At the PET-OMat-S (machine-learned potential) level, Ir1 Ni2 Ru1 Si4 Zr2 (C222, No. 21) shows an average volume per atom of 14.7 Å³/atom.

At the optB88-vdW level, 1T-CrTe2 (P-3m1) shows an average volume per atom of 26.9 Å³/atom.